RPBE//r2SCAN+rVV10 gives the etch step (*O)3SiF + HF(g) → (*O)2SiF2 + *OH (HF breaking the Si-O back bond) on SiO$_{2}$(101) (α-cristobalite) with a surface hydroxyl density of 4.9 nm⁻² in the form of single silanols (1.63 nm² surface cell) (remark: not checked against measurements) an adsorption energy E$_{ads}$ prior to reaction, with negative values for exothermic adsorption of -0.36 eV, a ΔE from the separated reactants to the product of 0.72 eV and a reaction energy relative to the separated reactants, at the most favorable site found of -0.06 eV.
rev-vdW-DF2//r2SCAN+rVV10 predicts that the reaction AsH3(g) + H* → AsH2* + H2(g) (exchange with a surface group; the two bonds swap partners) at a surface Si atom on H-covered Si(110) (1.25 nm² cell) (remark: not checked against measurements) has an E$_{ads}$ of the unreacted molecule (negative = bound) of -0.15 eV, a reaction energy ΔE, separated reactants → separated products of -0.38 eV, a reaction energy ΔE, separated reactants → adsorbed products (before desorption) of -0.43 eV and a desorption energy of the gaseous product of 0.05 eV.